Task: estimate the r2SCAN+rVV10 result for AlPSe4 (I222).
Answer: elastic constant (C11) 96.7 GPa, elastic constant (C12) 0.2 GPa, elastic constant (C13) 7.7 GPa, elastic constant (C22) 14.6 GPa, elastic constant (C23) 11.1 GPa and elastic constant (C33) 15.5 GPa

Q: What does r2SCAN+U give for Sr$_{6}$Co$_{5}$O$_{15}$ (C2)?
A: The elastic constant (C46) is 2.7 GPa.

Q: What does r2SCAN+rVV10 give for Ba$_{3}$Ag$_{4}$As$_{4}$ (Immm)?
A: The elastic constant (C11) is 107 GPa, the elastic constant (C12) is 52.0 GPa, the elastic constant (C13) is 32.7 GPa, the elastic constant (C22) is 95.6 GPa, the elastic constant (C23) is 28.0 GPa and the elastic constant (C33) is 121 GPa.

Task: estimate the r2SCAN+rVV10 result for Sn6Te3Se2S (C2/m).
Answer: elastic constant (C46) 21.7 GPa

Task: estimate the r2SCAN result for SrGa$_{3}$Sn (Imm2).
Answer: elastic constant (C11) 60.9 GPa, elastic constant (C12) 57.4 GPa, elastic constant (C13) 36.2 GPa, elastic constant (C22) 68.1 GPa, elastic constant (C23) 27.2 GPa and elastic constant (C33) 92.9 GPa

Task: estimate the r2SCAN result for Y$_{2}$ZnSnGe (Pmmn).
Answer: elastic constant (C44) 37.8 GPa, elastic constant (C55) 46.3 GPa and elastic constant (C66) 52.7 GPa

Task: estimate the r2SCAN result for Pd6AuZn2 (P42/mnm).
Answer: elastic constant (C11) 254 GPa, elastic constant (C12) 108 GPa, elastic constant (C13) 150 GPa, elastic constant (C33) 193 GPa, elastic constant (C44) 69.6 GPa and elastic constant (C66) 18.3 GPa

Task: estimate the r2SCAN result for rhombohedral NdOF (R-3m).
Answer: elastic constant (C11) 219 GPa, elastic constant (C12) 97.8 GPa, elastic constant (C13) 91.1 GPa, elastic constant (C33) 204 GPa, elastic constant (C44) 66.7 GPa and elastic constant (C14) 12.2 GPa

Task: estimate the r2SCAN+U result for ZnCo(PO4)(OH) (P-1).
Answer: elastic constant (C44) 32.3 GPa, elastic constant (C55) 23.1 GPa, elastic constant (C66) 31.5 GPa, elastic constant (C14) -7.7 GPa, elastic constant (C15) -0.1 GPa and elastic constant (C16) 9.7 GPa

Task: estimate the r2SCAN result for ZnReF$_{6}$ (R$\bar{3}$).
Answer: elastic constant (C15) 1.5 GPa

Q: What does r2SCAN give for BaMg$_{9}$Pt$_{2}$ (I4$_{1}$/amd)?
A: The elastic constant (C11) is 77.1 GPa, the elastic constant (C12) is 48.5 GPa, the elastic constant (C13) is 24.8 GPa, the elastic constant (C33) is 85.5 GPa, the elastic constant (C44) is 19.1 GPa and the elastic constant (C66) is 18.8 GPa.

Q: What does r2SCAN give for Ba$_{2}$Fe$_{2}$OSe$_{2}$F$_{2}$ (I4/mmm)?
A: The elastic constant (C11) is 125 GPa, the elastic constant (C12) is 66.3 GPa, the elastic constant (C13) is 46.4 GPa, the elastic constant (C33) is 81.0 GPa, the elastic constant (C44) is 40.5 GPa and the elastic constant (C66) is 48.2 GPa.